{"compound": "orthorhombic HfMnP", "space_group": "Pnma, no. 62", "method": "r2SCAN meta-GGA", "G [GPa]": 119, "modulus of elasticity [GPa]": 292}
{"compound": "orthorhombic La₂N₃(100) surface", "space_group": "Cmcm, no. 63", "method": "r2SCAN meta-GGA", "electron work function [eV]": 2.1}
{"compound": "Cd2B2O5", "space_group": "P-1", "method": "HSE06 hybrid DFT", "calculated VBM–CBM gap [eV]": 4.4}
{"compound": "triclinic FeVO₃", "space_group": "P1̄, no. 2", "method": "r²SCAN+U", "cell volume per atom [Å3/atom]": 10}
{"compound": "trigonal MnCu₂P₂", "space_group": "P3̄m1, no. 164", "system": "elements: metals", "method": "r2SCAN meta-GGA", "formation energy of the most stable exchange antisite pair [eV]": 0.92}
{"compound": "rhombohedral Rb₆K₂Na₃InAl₄F₂₄", "space_group": "R3m, no. 160", "method": "r2SCAN meta-GGA", "position of the hole polaron level relative to the valence band edge [eV]": 4.21, "self-trapping energy of the hole polaron [eV]": 2.05}
{"compound": "tetragonal BaCd₁₈Zn₁₇Se₃₆", "space_group": "I4̄2m, no. 121", "method": "HSEsol", "ρ [g cm⁻³]": 5.54, "signed distance to the hull of all other phases (positive above) [meV/atom]": 32}
{"compound": "tetragonal Mg₄(SO₄)₃(SeO₄)", "space_group": "P4̄m2, no. 115", "method": "r2SCAN meta-GGA", "B0 [GPa]": 99}
{"compound": "Zn2ZrTiN4", "space_group": "Pc", "method": "DD-r²SCANH with spin-orbit coupling", "offset of the lowest direct gap above the band gap computed with DD-r²SCANH [eV]": 0.11}
{"compound": "tetragonal La₂Pd₂S₅", "space_group": "P4₂/m, no. 84", "method": "r²SCAN+rVV10", "ρ [g cm⁻³]": 5.43, "signed distance to the hull of all other phases (positive above) [meV/atom]": 19, "cohesive energy [eV atom⁻¹]": 5.23}
{"compound": "orthorhombic HfSnO₄(100) surface", "space_group": "Cmmm, no. 65", "method": "r2SCAN meta-GGA", "adsorption energy of atomic hydrogen on a surface anion [eV]": -0.74}
{"compound": "orthorhombic ZnSnP₂", "space_group": "Pmc2₁, no. 26", "method": "DD-RSH-CAM with spin-orbit coupling", "calculated VBM–CBM gap [eV]": 1.4, "experiment": "ZnSnP2 (chalcopyrite, I-42d): band gap = 1.45 eV (300 K, direct, undoped)"}
{"compound": "orthorhombic YNiSn₃(131) surface", "space_group": "Cmmm, no. 65", "system": "NM calculation", "method": "r2SCAN meta-GGA", "electron work function [eV]": 4.0}
{"compound": "orthorhombic Ca₂MnO₄", "space_group": "Pbam, no. 55", "method": "HSE06 hybrid DFT", "remark": "the magnetic order is undecided", "magnetic moment per atom [μB per atom]": 0.0}
{"compound": "orthorhombic Tb₂S₃(100) surface", "space_group": "Pnma, no. 62", "method": "the study of adsorption in HSE06 (starting from r²SCAN's structures)", "ΔE_ads(CO) at the HSE06 level [eV]": -0.36}
{"compound": "zircon-type ThGeO₄", "method": "HSE06 hybrid DFT", "calculated Eg^dir [eV]": 5.99, "calculated band gap in the presence of spin-orbit coupling [eV]": 5.73}